{"compound": "hafnium zirconium tin oxide (HfZrSn2O8)", "space_group": "No. 71", "method": "DFT-r2SCAN", "electron band mass [m_e]": 0.38}
{"compound": "Cs2TiIBr4Cl", "space_group": "No. 107", "method": "MS1", "remark": "doubtful", "electron band mass [m_e]": 3.13}
{"compound": "CdZn3SeTe3", "space_group": "No. 38", "method": "TASK", "electron band mass [m_e]": 0.17}
{"compound": "SrAg2Se2", "space_group": "P-3m1", "method": "DFT-r2SCAN", "electron band mass [m_e]": 0.13}